SCAN predicts that AgTa (#67) has a mean density of states in a window of roughly ±0.4 eV centred on E_F of 0.667 states/eV per atom.